Computed values

According to r2SCAN meta-GGA, a Ga dopant on a Sn site (Ga_Sn) (next to 2 Ag, 1 Au and 3 Pd) in Pd3Au2AgSn6 (C2/m, no. 12) (1/18 substitution) has a N(E) within ~0.4 eV of EF of 0.334 states/eV per atom.
According to r2SCAN meta-GGA, a neutral V vacancy (6-fold site) in Ti2V11 (R-3m) (52-atom cell) has an average outward displacement of the defect's nearest neighbors of -0.398 angstrom and a largest displacement magnitude among host-lattice atoms of 0.450 angstrom.
According to HSE06 hybrid DFT, YMoN3 (Ama2) has a calculated maximum bandgap in the neighbourhood of the Fermi energy of 1.981 eV and a calculated HOMO-LUMO gap of 1.981 eV.
At the DFT (PBEsol) level, Nb substituting for Mo (site 1 of 3) in Ta2Mo3C2N3 (P3m1) (1 in 12) shows a substitution energy of -1.03 eV.